First-principles data

crystal; space group; theory; theoretical band gap Eg [eV]
CaBiO2Cl; P21/m, monoclinic; HSE06 hybrid DFT; 4.64
In3AlO6; Ia-3, cubic; HSE06 hybrid DFT; 3.14